Calculated properties

Compound & Case & Method & Remark & Result \\
\hline
α-cristobalite SiO2(101) with 4.9 single silanols per nm² & etch step (*O)SiF2(CH3) + HF(g) → *OH + SiF3(CH3)(g) (HF breaking the last Si-O back bond), 1.63 nm² cell & HSE06-D3(BJ)//r2SCAN+rVV10 with a CCSD(T) cluster correction & r2SCAN+rVV10 missed its lab check on barriers & reaction barrier measured from the adsorbed initial state 1.40 eV; transition-state energy relative to the separated reactants 0.86 eV; E(TS) − E(adsorbed products) 1.18 eV \\
O vacancy with added S near the amorphous HfO$_{2}$/amorphous InGaZnO$_{4}$ interface & 5.7 Å deep in a-HfO$_{2}$, measured from interface 1 & HISS & one site in one model; one charge is only metastable; the passivant doesn't stay bonded at the defect; includes a wider rearrangement of the stack; an unsure charge correction; the same calculation in HSE06 missed its lab check & (+6/0) charge transition level above the a-InGaZnO$_{4}$ VBM 3.66 eV \\